| compound | case | functional | remark | result |
|---|---|---|---|---|
| m-hafnium dioxide | (F_O + Lu_Hf) complex, 3-fold Hf-coordinated O site, mean distance 2.08 Å, total magnetic moment 0 μB for q = 0 and 1 μB for q = -1 | DD-r2SCAN | depends on the cell's size; the carrier changes its orbital on the way; from an extrapolated curve; such barriers missed their lab check, and real ones can be far lower | classical activation energy for electron capture at charge 0, from the CC diagram 0.07 eV; Marcus electron-capture barrier, q = 0 0.09 eV |
| elemental silicon (Si) | (C_Si + Nᵢ) complex, μ_tot(q = 0) = 1 μB, μ_tot(q = -1) = 0 μB | HSE06 | such barriers missed their lab check, and real ones can be far lower | classical activation energy for electron capture at charge 0, from the CC diagram 0.00 eV; Marcus electron-capture barrier, q = 0 0.00 eV; Marcus barrier height for hole trapping at the defect with charge -1 1.01 eV |
| gallium(III) nitride (GaN) | (S_N + V_N) complex, μ_tot(q = +1) = 1 μB, μ_tot(q = 0) = 0 μB | HSE06 | such barriers missed their lab check, and real ones can be far lower | classical activation energy for electron capture at charge +1, from the CC diagram 0.00 eV; Marcus electron-capture barrier, q = +1 0.00 eV; height of the crossing point above the initial-state minimum in the configuration coordinate diagram, hole capture at q = 0 1.61 eV; Marcus barrier height for hole trapping at the defect with charge 0 1.15 eV |